{"formula": "Gd2GeI2", "sg": "P-3m1", "case": "at 600 kelvin", "xc": "r²SCAN+rVV10", "median group speed of heat-carrying modes in the direction of poorest heat conduction [km s⁻¹]": 0.99, "median heat-carrier lifetime in the least thermally conductive direction [ps]": 37}
{"formula": "YVO2(SeO3)2", "sg": "Aem2", "xc": "r2SCAN meta-GGA", "nearest-neighbour bond length d(V–O) [Å]": 1.60, "nearest-neighbour bond length d(Se–O) [Å]": 1.71, "nearest-neighbour bond length d(Y–O) [Å]": 2.31}
{"formula": "eta-carbide Nb3Cr3C", "xc": "r2SCAN meta-GGA", "ΔEf [eV per atom]": -0.1}
{"formula": "YPd2Sb", "sg": "Fm-3m", "case": "electrons", "xc": "r²SCAN + spin-orbit coupling", "remark": "The undoped crystal's own electrons and holes change the coefficient by 10 μV/K or more up to 10²¹ per cm³ at 300 K, up to 10²¹ at 600 K and up to 10²¹ at 900 K, and the second set's often at heavier doping and lower temperature too. Those values hang on the overlap, and on giving electrons and holes the same relaxation time. HSE06 gives these bands no gap", "S (600 K, doping 1e+18 cm⁻³) [μV/K]": -12, "S (600 K, doping 1e+19 cm⁻³) [μV/K]": -12, "S (600 K, doping 1e+20 cm⁻³) [μV/K]": -12, "S (600 K, doping 1e+21 cm⁻³) [μV/K]": -9}
{"formula": "(H3O)Al(H5O2)F5·2H2O", "sg": "Pc", "xc": "r²SCAN+rVV10 and r²SCAN", "stiffness coefficient c46 [GPa]": -4.3}
{"formula": "RhAsS", "sg": "P213", "case": "at 300 K", "xc": "r2SCAN meta-GGA", "frequency at which the normalised accumulated lattice thermal conductivity reaches 50% [cm^-1]": 88, "frequency at which the normalised accumulated lattice thermal conductivity reaches 90% [cm^-1]": 147}
{"formula": "LaBiRu2O7", "sg": "Imma", "xc": "r2SCAN meta-GGA", "remark": "has imaginary modes", "wavenumber of the most imaginary phonon mode [cm^-1]": -56}
{"formula": "Mg14ZnMnO16", "sg": "Pmmm", "xc": "r²SCAN+U", "remark": "without LO-TO splitting", "highest Γ-point phonon frequency [cm^-1]": 628}
{"formula": "InSbSe2", "sg": "R-3m", "xc": "r²SCAN+rVV10", "phonon free energy at 50 K [meV atom⁻¹]": 15, "phonon free energy at 100 K [meV atom⁻¹]": 6, "phonon free energy at 200 K [meV atom⁻¹]": -26, "phonon free energy at 298 K [meV atom⁻¹]": -71, "phonon free energy at 600 K [meV atom⁻¹]": -252, "phonon free energy at 1000 K [meV atom⁻¹]": -553}
{"formula": "ScVCo2Sb2", "sg": "Pmn21", "xc": "r2SCAN meta-GGA", "remark": "signs depend on the cell's orientation", "piezoelectric charge coefficient d15 [pC/N]": 17.8, "piezoelectric charge coefficient d24 [pC/N]": -9.5, "piezoelectric charge coefficient d31 [pC/N]": 7.2, "piezoelectric charge coefficient d32 [pC/N]": -6.7, "piezoelectric charge coefficient d33 [pC/N]": 1.1}
{"formula": "TiRuTe", "sg": "F-43m", "xc": "r2SCAN meta-GGA", "remark": "signs depend on the cell's orientation", "piezoelectric stress constant (e14) [C m⁻²]": -1.52}
{"formula": "Ba2CaIn2As4", "sg": "C2/m", "xc": "r²SCAN+rVV10", "remark": "without LO-TO splitting", "highest Γ-point phonon frequency [cm^-1]": 229}